We ran transition-state theory on rev-vdW-DF2//r2SCAN+rVV10 on MoCl5 adsorbed on a full inhibitor layer of benzaldehyde (bound by benzaldehyde → benzaldehyde*; 2.2 per nm²) on TiN(100) (clean surface) (1.78 nm² supercell, gas pressure 10 Pa) (remark: not checked against measurements; with estimated vibrations) and found that its log10 θ_mol,eq (fractional, non-reactive) at 400 °C is 0.0.